DFT results

compound & space group & system & experimental value & method & remark & result \\
\hline
SnCa4P(101) & P4/mmm & t_film = 16.4 Å & - & PET-OMat-S (machine-learned potential) & - & surface energy 0.4 J/m2 \\
MoBi2O6 & Aea2 & - & MoBi2O6 (γ, Pca21): optical gap 2.84 eV (powder, direct-gap Kubelka-Munk plot, 16 nm crystallites, diffuse reflectance) & HSE06 & - & computed band gap 3.1 eV \\
KGaS2 & Pna21 & - & - & r2SCAN & - & formation energy -1.2 eV/atom \\
AlAsSiS & - & Ga at the Al position (Ga_Al) in a sheet, site fraction 1/12 & - & PBEsol & - & substitution energy 0.4 eV \\
CoScCs2Br6(10-10) & P-3m1 & t_film = 6.6 Å & - & r2SCAN & - & mean distance to the nearest neighbour 2.846 Å; distance between the film's outermost nuclei 4.232 Å; shortest distance between two atoms 2.598 Å \\
Fe4Pd4Ni & I4/mmm & (001) surface, 5.4 Å film & - & r2SCAN & - & surface energy 2.0 J/m2 \\
Ta3NaK2O9 & P-3m1 & Nb at the Ta position (Nb_Ta) (site 1 of 2), site fraction 1/6 & - & r2SCAN & doubtful: the cells may differ in a second way, such as a distortion that only some of them made, so their differences needn't come from the stated change & lattice constant c 6.894 Å; mean distance from the doped site to its 6 nearest neighbours 1.992 Å; change in volume per atom 0.297 % \\
Co3NiP4 & Pm & neutral Ni vacancy, 32-atom cell & - & SOGGA & - & density of states within about 0.4 eV of the Fermi level 0.526 states/eV per atom \\
Ag3Pt3Te8 & R-3m & neutral Ag antisite on the Te site (Ag_Te) (next to 1 Ag and 3 Pt), 28-atom simulation cell & - & HSE06 & - & density of states within about 0.4 eV of the Fermi level 0.429 states/eV per atom \\
Ga3Al2PSb4 & R3m & - & - & PBEsol & - & elastic constant C33 114.4 GPa; elastic constant C44 27.91 GPa; Poisson's ratio (Hill average) 0.267; Vickers hardness (empirical estimate) 4.665 GPa; longitudinal speed of sound in a polycrystal 4.506 km/s; transverse speed of sound in a polycrystal 2.540 km/s \\
ordered Ta0.25Nb0.75Co2 & P3m1 & neutral Co vacancy defect (Vac_Co) (site 2 of 4), 36-atom simulation cell & - & PBEsol & - & density of states within about 0.4 eV of the Fermi level 1.417 states/eV per atom; spin polarisation near the Fermi level -6.20 %; net spin moment of the cell 4.367 μB; largest spin moment on one atom 0.686 μB \\
In5Ag12Au2 & C2/m & - & - & PET-OMat-S (machine-learned potential) & - & formation energy 0.0 eV/atom \\
NbZr2Hf2N5 & I4mm & - & - & HSE12s & - & density of states within about 0.4 eV of the Fermi level 0.249 states/eV per atom \\
corundum-type Ga2O3 & - & Se at the Ga position (Se_Ga), site fraction 1/16 & - & r2SCAN & - & net spin moment of the cell 1 μB; largest spin moment on one atom 0.312 μB \\
AcLi2NaP2 & P-3m1 & neutral H at an interstitial site (H_i), 54-atom simulation cell & - & rev-vdW-DF2 & doubtful: the moment doesn't fit the electron count, so bands are partly filled on this k-mesh & net spin moment of the cell 0.748 μB; largest spin moment on one atom 0.092 μB \\
PtRhMo2 & P4/mmm & neutral Mo vacancy defect (Vac_Mo), 32-atom simulation cell, with respect to the elemental phases & - & r2SCAN+SOC & doubtful: it includes the strain energy of another functional's geometry & formation energy 2.2 eV \\
Pd2Pt3Fe5(110) & P4/mmm & t_film = 7.6 Å & - & PBEsol & - & work function 4.9 eV \\
HgAsP(11-20) & P3m1 & t_film = 5.2 Å & - & mBEEF & doubtful: it includes the strain energy of another functional's geometry & surface energy 0.3 J/m2 \\
Al3NiTa2(10-10) & P6_3/mmc & t_film = 8.8 Å & - & PBEsol & - & density of states within about 0.2 eV of the Fermi level 0.686 states/eV per atom \\
ZnCd4S4Te & Cm & neutral S vacancy defect (Vac_S) (site 4 of 4), 30-atom simulation cell, with respect to the elemental phases & - & r2SCAN+SOC & doubtful: it includes the strain energy of another functional's geometry & formation energy 3.4 eV \\
HfGa2MgO6 & R3 & - & - & HSE06 & - & formation energy -2.6 eV/atom \\
Zr2Hf3S6Te4 & P1 & neutral Te antisite on the S site (Te_S) (site 6 of 6), 30-atom simulation cell, with respect to the elemental phases & - & BEEF-vdW & doubtful: it includes the strain energy of another functional's geometry & formation energy 1.3 eV \\
Al2CrMnB2 & C2/m & - & - & HSE06 & - & density of states within about 0.4 eV of the Fermi level 0.337 states/eV per atom; energy of mixing from MnAlB and CrAlB in the Cmmm structure 1.954 meV/atom \\
InSe & Pmmn & - & - & PBEsol & - & density of states within about 0.4 eV of the Fermi level 0.176 states/eV per atom \\